Calculated properties

We ran DFT (PBEsol) on the neutral point defect v_{H} (2-fold site) in B5H3O11Sr2 (space group C2) (42-site supercell) and found that its net spin moment of the cell is 1 μB and its largest spin moment on one atom is 0.318 μB.

We ran mBEEF on the neutral point defect As_{Mn} (site 1 of 2) in AsLiMnO5 (space group P-1) (32-site supercell) and found that its net spin moment of the cell is 4.006 μB and its largest spin moment on one atom is 3.225 μB.

We ran r2SCAN meta-GGA on the point defect Na_{Rb} in F5KORb2V (space group I4mm) (1 out of 6) (remark: doubtful: the run may have ended in a false, metastable or unconverged electronic or spin state) and found that its net spin moment of the cell is 1 μB and its largest spin moment on one atom is 0.761 μB.

We ran r2SCAN meta-GGA on the neutral point defect v_{P} (site 2 of 2) in Al4AsNP2 (space group Cm) (32-site supercell) and found that its net spin moment of the cell is 1 μB and its largest spin moment on one atom is 0.130 μB.

We ran PBEsol+SOC on the neutral point defect v_{U} in SbTeU (space group P4/nmm) (24-site supercell) (remark: doubtful) and found that its net spin moment of the cell is 12.29 μB.

We ran DFT (PBEsol) on a neutral Y interstitial in RbYIn2I6 (space group R3) (30-atom cell) and found that its net spin moment of the cell is 0.991 μB and its largest spin moment on one atom is 0.256 μB.

We ran HSE06 hybrid DFT on the point defect Ti_{Bi} in bismuth chromium sulfide (BiCrS3) (space group P-1) (1 out of 6) and found that its net spin moment of the cell is 19 μB and its largest spin moment on one atom is 3.177 μB.

When a neutral Li interstitial in Al2Ti2GeO9 (space group C2/m) (56-atom cell) is calculated with r2SCAN meta-GGA (remark: doubtful: the cell isn't fully relaxed), the net spin moment of the cell is 1 μB and the largest spin moment on one atom is 0.284 μB.

We ran WC on the neutral point defect v_{Mn} in cesium manganese bromide (CsMnBr3) (space group P6_3/mmc) (30-site supercell) (remark: not the ground state) and found that its net spin moment of the cell is 23 μB and its largest spin moment on one atom is 4.465 μB.

We ran DFT (PBEsol) on the point defect Cd_{Ta} in M-O4TaY (space group C2/c) (1 out of 4) and found that its net spin moment of the cell is 2.999 μB and its largest spin moment on one atom is 0.538 μB.

We ran PBEsol+D3 on the neutral point defect v_{I} in calcium iodide (CaI2) (space group R-3m) (36-site supercell) (remark: doubtful: the run may have ended in a false, metastable or unconverged electronic or spin state) and found that its net spin moment of the cell is 0.000 μB and its largest spin moment on one atom is 0.000 μB.

We ran TM on the neutral point defect v_{Al} in cubic Laves phase Al2Pu (24-site supercell) (remark: doubtful: the cell isn't fully relaxed) and found that its net spin moment of the cell is 10.67 μB and its largest spin moment on one atom is 5.223 μB.